DFT results

Formula & System & Theory & Remark & Result \\
\hline
bare, unpassivated (100) TiN & O atom (bonded to C and Si, and to Ti of the surface) of intact adsorbed SiMe3(OEt), adsorbed at a surface density of 0.86 × 10¹⁴ per cm² & r²SCAN+rVV10 & - & oxygen–carbon bond length 1.44 Å; oxygen–silicon bond length 1.69 Å; adsorbate–surface O–Ti bond length 2.40 Å; vertical position with respect to the top non-H surface atom prior to adsorption 2.3 Å \\
3-layer stack of WSi2N4 in AbBcBbA BcCaCcB AbBcBbA stacking & site letters run upward through the stack, cations lowercase and anions uppercase & HSE06-D3(BJ) on r²SCAN+rVV10 geometries & not checked against measurements & electrostatic potential step Δφ across the slab (vacuum above minus below) 0.0 mV; 2D electric polarization along the upward surface normal 0.000 pC/m \\